First-principles data

tetragonal MgLaIrGe2 (space group I-4m2), +3.6% strain applied along the [001] axis
functional: DFT (r2SCAN)
density of states within about 0.2 eV of the Fermi level: 0.435 states/eV per atom
energy relative to the unstrained cell: 10.39 meV/atom
uniaxial stress, positive in tension: 4.564 GPa

ZrCo4Cu (space group F-43m), spins parallel
functional: DFT (LDA)
density of states within about 0.2 eV of the Fermi level: 1.531 states/eV per atom
spin polarisation near the Fermi level: -51.88 %
largest spin moment on one atom: 0.846 μB

monoclinic VHf2SSe5 (space group Cm)
functional: v2-sregTM
density of states within about 0.2 eV of the Fermi level: 0.410 states/eV per atom
spin polarisation near the Fermi level: 72.35 %
largest spin moment on one atom: 1.266 μB

infinite-layer SrCuO2, +1.5% axial strain along [001] at fixed cross-section
functional: DFT-PBEsol
density of states within about 0.2 eV of the Fermi level: 0.179 states/eV per atom
mean Fermi velocity: 6.727 10⁵ m/s
energy relative to the unstrained cell: 1.314 meV/atom
uniaxial stress, positive in tension: 2.512 GPa